{"compound": "CrNbS₄ (chromium niobium sulfide)", "space_group": "P2/m", "method": "r²SCAN + spin-orbit coupling", "orbital moments (spins along [0.04 0 1], Cr) [μB]": -0.018, "orbital moments (spins along b, Cr) [μB]": -0.013}